Zn₂NBr [Pna2₁] by r2SCAN shifted to the HSE06 gap -> a-axis refractive index at 589 nm 2.17, index of refraction for b-polarized light (589 nm) 2.22, refractive index n in the crystallographic c direction at λ = 589 nm 2.22